Calculated properties

We ran r2SCAN on W3Cr2 [P4/mmm] and found that its mean Bader atomic volume of tungsten is 16.3 Å3 and its mean Bader atomic volume of chromium is 10.9 Å3. When Yb$_{2}$MgRuO$_{6}$ [R$\bar{3}$, no. 148] is calculated with r2SCAN, the mean Bader atomic volume of ytterbium is 13.0 Å3, the mean Bader atomic volume of magnesium is 4.5 Å3, the mean Bader atomic volume of ruthenium is 9.8 Å3 and the mean Bader atomic volume of oxygen is 12.5 Å3. When MnSO$_{3}$·3H$_{2}$O [P2$_{1}$/c, no. 14] is calculated with r2SCAN+U+rVV10, the mean Bader atomic volume of manganese is 10.2 Å3, the mean Bader atomic volume of hydrogen is 1.6 Å3, the mean Bader atomic volume of sulfur is 11.9 Å3 and the mean Bader atomic volume of oxygen is 15.6 Å3. We ran r2SCAN+rVV10 on LaCeO$_{2}$Br$_{2}$ [P4mm, no. 99] and found that its mean Bader atomic volume of lanthanum is 19.2 Å3, its mean Bader atomic volume of cerium is 18.7 Å3, its mean Bader atomic volume of oxygen is 12.8 Å3 and its mean Bader atomic volume of bromine is 31.1 Å3. When CaZrBi$_{2}$ [R$\bar{3}$m, no. 166] is calculated with r2SCAN+rVV10, the mean Bader atomic volume of calcium is 15.0 Å3, the mean Bader atomic volume of zirconium is 17.2 Å3 and the mean Bader atomic volume of bismuth is 43.0 Å3. When K$_{3}$PaSn$_{2}$Te$_{6}$ [C2/m, no. 12] is calculated with r2SCAN+rVV10, the mean Bader atomic volume of potassium is 22.7 Å3, the mean Bader atomic volume of protactinium is 22.6 Å3, the mean Bader atomic volume of tin is 26.0 Å3 and the mean Bader atomic volume of tellurium is 48.3 Å3. We ran r2SCAN on Cu$_{2}$GaSbS$_{4}$ [Pmn2$_{1}$, no. 31] and found that its mean Bader atomic volume of copper is 14.0 Å3, its mean Bader atomic volume of gallium is 12.7 Å3, its mean Bader atomic volume of antimony is 25.1 Å3 and its mean Bader atomic volume of sulfur is 25.1 Å3. We ran r2SCAN on TiVWIr [F-43m] and found that its mean Bader atomic volume of titanium is 8.8 Å3, its mean Bader atomic volume of vanadium is 9.6 Å3, its mean Bader atomic volume of tungsten is 18.2 Å3 and its mean Bader atomic volume of iridium is 21.5 Å3.